tetragonal KYSi2O6 (space group P4/mmm, #123), pressure: 4 GPa by PET-OMat-S (machine-learned potential) → c44 212.3 GPa
tetragonal V8CN (space group P4/mmm, #123), pressure: 6 GPa by r2SCAN → electronic density of states near the Fermi level (within about 0.2 eV) 1.173 states/eV per atom
hexagonal Pb2CGe (space group P63mc, #186) by PBE+D3(BJ) → formation energy 1.1 eV/atom
tetragonal calcium cadmium tin sulfide (Ca2CdSnS4) (space group P4/mmm, #123) by PBE → computed bandgap 0.0 eV
trigonal HfSi3C4 (space group P3m1, #156) by r2SCAN (remark: doubtful: it includes the strain energy of another functional's geometry) → formation energy -0.2 eV/atom
trigonal ordered Cd0.5Zn0.5S0.5Se0.5 (space group P3m1, #156) by vdW-DF2 → lowest ω_opt(Γ) (< 0 if imaginary) 48.72 1/cm
graphite (C) (space group P63/mmc, #194), biaxially strained by +2% in the (0001) plane by rSCAN → computed bandgap 0.0 eV [lab value: unstrained C (graphite, P63/mmc): band gap 0.0 eV (0 K)]
trigonal molybdenum tantalum nitride (Mo2TaN3) (space group P-3m1, #164), pressure: 1.5 GPa by PBEsol → volume 10 Å3/atom